Crystal & Space group & Case & Method & Remark & Result \\
\hline
C40 tantalum digermanide & - & under an applied pressure of 5 GPa & DFT (LDA) & - & DOS near EF (about ±0.2 eV) 0.364 states/eV per atom \\
RbCd₄P₂Bi & R-3m & - & DFT-HSE06 & - & DOS near EF (about ±0.2 eV) 0.039 states/eV per atom \\
GaIrSrBa & R3m & - & DFT-r2SCAN & - & DOS near EF (about ±0.2 eV) 0.761 states/eV per atom; mean Fermi speed 2.716 10⁵ m/s; unscreened plasma energy averaged over polarisation directions 1.702 eV; bare in-plane plasma frequency ωp,ab 1.907 eV; direction-averaged ρλ 52.72 10⁻¹⁶ Ω m²; ab-plane ρ × λ 44.37 10⁻¹⁶ Ω m² \\
Hf2VSe4Te2 & P3m1 & - & DFT-PBEsol & - & DOS near EF (about ±0.2 eV) 0.398 states/eV per atom; spin polarisation in the vicinity of the Fermi level 58.75 %; largest local spin magnetic moment μ_spin 1.772 μ_B \\
Nb6Cr & C2/m & - & N12 & - & DOS near EF (about ±0.2 eV) 1.219 states/eV per atom \\
Ga₅CoZr & P4/mmm & - & DFT-PBEsol & - & DOS near EF (about ±0.2 eV) 0.378 states/eV per atom \\
Cu2PtIn & I4/mmm & - & DFT (LDA) & - & DOS near EF (about ±0.2 eV) 0.332 states/eV per atom; mean Fermi speed 10.28 10⁵ m/s \\
Ti6GaSi & P-6m2 & - & LDA (VWN) & - & DOS near EF (about ±0.2 eV) 0.779 states/eV per atom \\
In₂Au₂Lu & I4/mmm & at the lattice parameters of LaAu₂In₂ & MS2 & - & DOS near EF (about ±0.2 eV) 0.469 states/eV per atom \\
Mg₂GeSn & I4/mmm & - & DFT (LDA) & - & DOS near EF (about ±0.2 eV) 0.383 states/eV per atom; mean Fermi speed 11.74 10⁵ m/s \\
TiMoS3Se & P3m1 & +1.5% uniaxial strain along [11-20] & rVV10 & - & DOS near EF (about ±0.2 eV) 0.435 states/eV per atom; strain energy per atom 1.938 meV per atom; axial stress under uniaxial loading (tensile positive) 2.037 GPa \\
Al2Cu3Ge & R-3m & - & DFT-PBEsol & - & DOS near EF (about ±0.2 eV) 0.369 states/eV per atom; unscreened plasma energy averaged over polarisation directions 7.201 eV; bare in-plane plasma frequency ωp,ab 7.385 eV; Drude plasma frequency for light polarized along c 6.819 eV; direction-averaged ρλ 8.267 10⁻¹⁶ Ω m²; ab-plane ρ × λ 8.032 10⁻¹⁶ Ω m² \\
Sc2Zn2Sn & Cmmm & - & HSE03 & - & DOS near EF (about ±0.2 eV) 0.702 states/eV per atom \\
VNb2 & I4/mmm & - & DFT-r2SCAN & - & DOS near EF (about ±0.2 eV) 1.549 states/eV per atom; mean Fermi speed 3.984 10⁵ m/s; unscreened plasma energy averaged over polarisation directions 7.241 eV; bare in-plane plasma frequency ωp,ab 7.598 eV; Drude plasma frequency for light polarized along c 6.468 eV; direction-averaged ρλ 4.706 10⁻¹⁶ Ω m² \\
CoNiGeSi3 & R3m & +0.8% uniaxial strain along [0001] & vdW-DF-C09 & - & DOS near EF (about ±0.2 eV) 0.194 states/eV per atom; strain energy per atom 0.526 meV per atom; axial stress under uniaxial loading (tensile positive) 1.479 GPa \\
ZnPdLaGe₂ & I-4m2 & ε_biax = +2% in the (110) plane & BEEF-vdW & - & DOS near EF (about ±0.2 eV) 0.282 states/eV per atom; strain energy per atom 6.727 meV per atom; average in-plane stress (σxx + σyy)/2 (tensile > 0) 2.649 GPa \\
W₅GeSi₄ & P4/mmm & - & vdW-DF-cx & doubtful & DOS near EF (about ±0.2 eV) 0.906 states/eV per atom \\
ScYTe & P4/nmm & - & DFT-HSE06 & doubtful: the average over energy may be far from the value at the Fermi level itself, and can even change the other way & DOS near EF (about ±0.2 eV) 0.723 states/eV per atom \\
AlZrHf₂C₄ & Pmmm & - & vdW-DF2 & - & DOS near EF (about ±0.2 eV) 0.426 states/eV per atom \\
VW₃ & Fm-3m & - & mBEEF & - & DOS near EF (about ±0.2 eV) 0.420 states/eV per atom; mean Fermi speed 7.641 10⁵ m/s \\
TiNbCN & P-6m2 & at the lattice parameters of NbMoCN & DFT-PBEsol & - & DOS near EF (about ±0.2 eV) 0.408 states/eV per atom \\
nickel monosilicide (NiSi) & Immm & - & DFT-r2SCAN & - & DOS near EF (about ±0.2 eV) 0.532 states/eV per atom; mean Fermi speed 4.506 10⁵ m/s \\
AgPtMo₂ & Pmm2 & - & DFT (LDA) & - & DOS near EF (about ±0.2 eV) 0.578 states/eV per atom; mean Fermi speed 3.860 10⁵ m/s \\
Al₄NiRhRu₂ & Pmm2 & under uniaxial strain of -1% in the [100] direction & HISS & - & DOS near EF (about ±0.2 eV) 0.141 states/eV per atom; strain energy per atom 1.379 meV per atom; axial stress under uniaxial loading (tensile positive) -3.453 GPa \\